Ta10Sb5As2Te (Pm, #6) / r2SCAN, intrinsic part, bands filled at 300 K / r2SCAN spin Hall conductivity with spin polarization parallel to the spin current 160 ħ/e S/cm / spin Hall conductivity σ_SH from the r2SCAN meta-GGA -792 ħ/e S/cm
NaMgBrCl2(120) surface (Pnma, #62) / r²SCAN / γ_surf 0.28 J/m^2